r²SCAN gives TbMnO3 [P6_3cm] an energy gain of noncollinear order over the lowest collinear state of 5.0 meV per magnetic atom, a frozen-geometry noncollinear (NCL) energy gain of 5.1 meV per magnetic atom, a stabilisation energy of non-coplanar magnetic order with respect to the lowest-energy planar or collinear order of 0.0 meV per magnetic atom, an E(trial's own order) − E(lowest order found, collinear or not) of 5.0 meV per magnetic atom, a spin-spin angle θ_ij of the nearest noncollinear pair of 120 ° and an E_FM − E_min (minimum over collinear and non-collinear orders) of 41 meV per magnetic atom.
r²SCAN gives pyrochlore Er2Mn2O7 an energy gain of noncollinear order over the lowest collinear state of 0.0 meV per magnetic atom, a frozen-geometry noncollinear (NCL) energy gain of 0.0 meV per magnetic atom, a stabilisation energy of non-coplanar magnetic order with respect to the lowest-energy planar or collinear order of 0.0 meV per magnetic atom, an E(trial's own order) − E(lowest order found, collinear or not) of 0.0 meV per magnetic atom and an E_FM − E_min (minimum over collinear and non-collinear orders) of 0.0 meV per magnetic atom.
r²SCAN predicts that Ni3(O2)4 [R-3] has an energy gain of noncollinear order over the lowest collinear state of 5.2 meV per magnetic atom, a frozen-geometry noncollinear (NCL) energy gain of 5.2 meV per magnetic atom, a stabilisation energy of non-coplanar magnetic order with respect to the lowest-energy planar or collinear order of 0.0 meV per magnetic atom, an E(trial's own order) − E(lowest order found, collinear or not) of 5.2 meV per magnetic atom, a spin-spin angle θ_ij of the nearest noncollinear pair of 120 ° and a resultant moment per magnetic site with spin orientations relaxed of 0.00 Bohr magnetons.
r²SCAN predicts that dolerophanite (Cu2O(SO4)) has an energy gain of noncollinear order over the lowest collinear state of 0.0 meV per magnetic atom, a frozen-geometry noncollinear (NCL) energy gain of 0.6 meV per magnetic atom, a stabilisation energy of non-coplanar magnetic order with respect to the lowest-energy planar or collinear order of 0.0 meV per magnetic atom, an E(trial's own order) − E(lowest order found, collinear or not) of 0.0 meV per magnetic atom, a resultant moment per magnetic site with spin orientations relaxed of 0.00 Bohr magnetons and a magnetization allowing for noncollinear spins of 0.00 T.
r²SCAN predicts that ScFe6Al6 [Immm] has an energy gain of noncollinear order over the lowest collinear state of 0.0 meV per magnetic atom, a frozen-geometry noncollinear (NCL) energy gain of 0.0 meV per magnetic atom, a stabilisation energy of non-coplanar magnetic order with respect to the lowest-energy planar or collinear order of 0.0 meV per magnetic atom, an E(trial's own order) − E(lowest order found, collinear or not) of 0.0 meV per magnetic atom, a resultant moment per magnetic site with spin orientations relaxed of 1.94 Bohr magnetons and a magnetization allowing for noncollinear spins of 0.76 T.
r²SCAN gives cubic antiperovskite Mn3CuN an energy gain of noncollinear order over the lowest collinear state of 44.8 meV per magnetic atom, a frozen-geometry noncollinear (NCL) energy gain of 43.1 meV per magnetic atom, a stabilisation energy of non-coplanar magnetic order with respect to the lowest-energy planar or collinear order of 13.5 meV per magnetic atom, an E(trial's own order) − E(lowest order found, collinear or not) of 44.8 meV per magnetic atom, a spin-spin angle θ_ij of the nearest noncollinear pair of 85 ° and a resultant moment per magnetic site with spin orientations relaxed of 2.10 Bohr magnetons.